Computed values

C2In2Ti3V in P3m1, no. 156 / r2SCAN / magnetization M: 0.00 Bohr magnetons per atom